Q: What does r2SCAN meta-GGA give for W on Nb's site in amorphous NbN (mean over sites) (remark: not checked against measurements; a learned potential made the glass; the electronic state varies in some hops; sites were chosen for an easy hop of the host's atom)?
A: The hopping barrier to a neighbouring vacant Nb site is 1.48 eV and the Q − Q<sub>self</sub> for the vacancy hop, with Nb as the self-diffusing atom (barrier difference less binding) is 0.15 eV.